At the r2SCAN on r2SCAN+rVV10 geometries level, a free-standing HfO2 slab (parent phase: polar orthorhombic Pca21, orientation: (111), cation layers: 6) (c as the polar axis, unpassivated) (remark: not checked against measurements) shows a parent bulk phase energy with the monoclinic (P21/c) bulk set to zero of 61.7 meV per cation and a vacuum level on the side the polarization points toward minus that on the opposite side of -2.72 eV.
At the PBEsol on r2SCAN+rVV10 geometries level, a free-standing Hf0.5Zr0.5O2 slab (parent phase: polar orthorhombic Pca21, orientation: (011), cation layers: 8) (in-plane cell relaxed, areas from the as-cut cell, no adsorbates, polar axis along [001], Hf and Zr on alternating planes, faces identified by the as-cut polarization) (remark: not checked against measurements) shows a parent bulk phase energy with the monoclinic (P21/c) bulk set to zero of 55.2 meV per cation.
At the PBEsol on r2SCAN+rVV10 geometries level, a free-standing ZrO2 slab (parent phase: polar orthorhombic Pca21, orientation: (001), cation layers: 6) (polar c axis, 4 H2O adsorbed on each surface per 27 Å² cell, surfaces labeled by the as-cut polarization) (remark: not checked against measurements) shows a parent bulk phase energy with the monoclinic (P21/c) bulk set to zero of 52.3 meV per cation.